Ni3PdAu2Zn2 (Fmmm) by r²SCAN (remark: doubtful: the cell and its end members may not have kept one structure) -> formation energy referenced to the P4/mmm phases of Ni2AuZn and Pd2AuZn 22.25 meV per atom